Simulation summary

Q: What does r2SCAN give for Lu17Al6TaO36 in P1 (remark: the magnetic order is undecided)?
A: The maximum local magnetic moment is 0.74 μB, the saturation magnetic polarisation Js is 0.03 T and the energy by which FM order is favored over the best competing order is 0.0 meV per magnetic atom.

Task: estimate the HSE06 result for LiIn2PSe2 in Cc.
Answer: computed energy gap 1.96 eV

Q: What does r2SCAN give for Eu4Sb2O in I4/mmm?
A: The mass density is 7.21 g/cm³, the formation energy with respect to competing phases is -43 meV atom⁻¹, the cohesion energy is 4.19 eV/atom and the DOS at the Fermi level is 0.07 per eV per atom.

Task: estimate the r2SCAN result for Gd12Ta3VO28 in C2/m (remark: the magnetic order is undecided).
Answer: maximum local magnetic moment 6.88 μB, saturation magnetic polarisation Js 0.00 T and energy by which FM order is favored over the best competing order -3 meV per magnetic atom

Q: What does r2SCAN give for Sr2ScO3 in Immm?
A: The net magnetic moment μ is 0.00 Bohr magnetons per atom.

Task: estimate the r2SCAN+rVV10 result for ScInSe2 in R-3m.
Answer: energy cost of the most favourable interchange of two atoms of different species 2.33 eV

Task: estimate the r2SCAN result for B2 PdBe in Pm-3m.
Answer: formation energy with respect to competing phases -42 meV atom⁻¹ and DOS at the Fermi level 0.46 per eV per atom

Task: estimate the r2SCAN result for a (10-1)-oriented surface of brannerite-type thorium titanate.
Answer: surface energy γ 0.93 J m⁻²

Q: What does r2SCAN, against HSE06's band edges give for vanadium incorporated on the W sublattice in tungsten dinitride in P6_422?
A: The donor CTL below the CB minimum is 1.12 eV, the acceptor ionization energy ΔEA from the valence band edge is 0.46 eV and the distance of the deepest charge transition level from the closer band edge is 0.46 eV.

Task: estimate the r2SCAN result for a (10-10)-oriented surface of α-boron oxide in P3_121.
Answer: surface energy γ 0.63 J m⁻²
Experimentally, B2O3 (phase not stated) has a mean surface energy of 0.096 J/m² (solid).

Task: estimate the r2SCAN+rVV10 result for cubic aluminum antimonide.
Answer: mass density 4.23 g/cm³ and cohesion energy 3.51 eV/atom
As measured, it has a density of 4.26 g/cm³ (300 K) and a cohesive energy of 160 kcal/mol (ZnS type, atomization enthalpy at 298 K, thermochemical cycle).

Task: estimate the HSE06 result for CaTi3O7 in Pnma.
Answer: energy cost of the most favourable interchange of two atoms of different species 0.89 eV

Q: What does r2SCAN give for Zr36Pb12O11N in P2/m (NM calculation)?
A: The formation energy from the elements is -1.23 eV/atom.

Q: What does r2SCAN give for Ruddlesden–Popper Sr3Sn2O7 in Cmc2_1?
A: The bulk modulus B is 137 GPa.

Q: What does r2SCAN give for β-gallium oxide?
A: The mass density is 5.93 g/cm³, the formation energy with respect to competing phases is -335 meV atom⁻¹ and the cohesion energy is 4.93 eV/atom.
When it is measured, the density is 5.96 g/cm³ (β) and the cohesive energy is 4.94 eV per atom (heats of formation).

Task: estimate the revTPSS result for interstitial S in ZrTi5N4 in C2/m.
Answer: binding energy for single-S insertion 1.34 eV, relaxation volume of one S interstitial 12.2 Å^3 and S-induced change in net cell magnetic moment (one atom added) 0.00 μB

Task: estimate the optB86b-vdW result for AlSiTe in R-3m.
Answer: mass density 3.72 g/cm³ and formation energy with respect to competing phases 3 meV atom⁻¹

Q: What does r2SCAN give for the (21-30) surface of NdVGe3 in P63/mmc?
A: The surface energy γ is 1.21 J m⁻².

Task: estimate the r2SCAN result for PrPd5Al2 in I4/mmm.
Answer: formation energy from the elements -0.90 eV/atom

Task: estimate the r2SCAN+U result for AgMnPO4 in P-1.
Answer: net magnetic moment μ 0.00 Bohr magnetons per atom

Task: estimate the r2SCAN result for V15SbP64 in C2.
Answer: maximum local magnetic moment 1.72 μB and saturation magnetic polarisation Js 0.00 T

Task: estimate the r2SCAN result for a (211)-oriented surface of double perovskite barium indium niobate.
Answer: surface energy γ 1.30 J m⁻²

Task: estimate the r2SCAN result for NiAl3 in Pnma.
Answer: average energy of a set of vacancies 1.38 eV

Q: What does r2SCAN+rVV10 give for the (116) surface of EuNi2Sb2 in I4/mmm?
A: The E_vac − EF is 3.98 eV.

Task: estimate the the study of doping limits (r2SCAN, against HSE06's band edges) result for AgPS in Pnma.
Answer: n-type dopability limit below the conduction-band minimum (CBM) 0.06 eV, p-type Fermi-level pinning energy above the valence-band maximum -0.71 eV and doping limit (lesser of n-type and p-type) -0.71 eV

Task: estimate the r2SCAN result for Al(SO4)(OH) in C2/c.
Answer: self-trapped hole (STH) level above Ev 2.79 eV and STH binding energy 1.131 eV

Q: What does r2SCAN give for a (100)-oriented surface of Bi4Cu4W7O29(SeO3) in P1 (remark: perhaps lowered by a distortion)?
A: The surface energy γ is 0.44 J m⁻².

Task: estimate the r2SCAN0 result for SrCa3O4 in Pm-3m.
Answer: computed direct gap Eg^dir 6.11 eV, mass density 3.88 g/cm³ and formation energy with respect to competing phases 45 meV atom⁻¹

Q: What does r2SCAN+rVV10 give for Er3NiGaS7 in P6_3?
A: The mass density is 6.05 g/cm³ and the formation energy with respect to competing phases is -1 meV atom⁻¹.

Task: estimate the r2SCAN+U result for a neutral Zn vacancy in Li2Zn2Mo3O12 in P-1 (Zn-rich).
Answer: energy of formation 6.53 eV

Task: estimate the r2SCAN result for a (100)-oriented surface of neodymium chromate(V) in I4_1/amd (remark: 4f levels left out).
Answer: electron affinity χ from a semilocal functional 4.86 eV and semilocal IP 5.05 eV

Q: What does the study of a defect (r2SCAN+rVV10, against HSE06's band edges) give for F at an interstitial site in CuGa3As2Te2 in P-4m2?
A: The defect formation energy (DFE) with EF at the center of the band gap, under defect-favoring growth conditions is 0.78 eV and the formation energy of the interstitial with the Fermi level at midgap, referenced to the pure element is -2.86 eV.